## Ba(O2)3 (C2/c)
r²SCAN results
ratio of bulk modulus to shear modulus: 2.70
longitudinal wave velocity: 3.31 km/s
transverse wave speed cT: 1.65 km/s
Debye sound velocity vD: 1.85 km/s
Debye temperature (ΘD): 218 K
minimum lattice thermal conductivity κ_min: 0.57 W/(m K)

## Zr6O (P-31m)
r²SCAN results
dNN(Zr–O): 2.28 Å

## Nd3RuO7 (Amm2)
r²SCAN results
bulk modulus B: 117 GPa

## perovskite gadolinium manganite
r2SCAN+U shifted to the HSE06 gap results
long-wavelength refractive index: 2.29
ε_inf: 5.23
RI at 589 nm: 2.45
Δn(λ → ∞): 0.120
birefringence at 589 nm: 0.208
photon energy hν at the 1 per micron onset of direct absorption: 2.62 eV